Calculated properties

## BH2OC(CF3)(CHC(CF3)(O))* → BHOC(CF3)(CHC(CF3)(O))* + H* on Rh(100)
rev-vdW-DF2 results
d(B–H) at the transition state for the bond being cleaved: 1.73 angstrom
ν_imag of the transition state (magnitude, slab frozen): 343 cm⁻¹
q_Bader(ads) at the TS: -0.74 e